DFT results

- Pt-Pd compound Pt2Pd3 [C2/m, No. 12]: PBEsol volume per atom 14.7 Å3/atom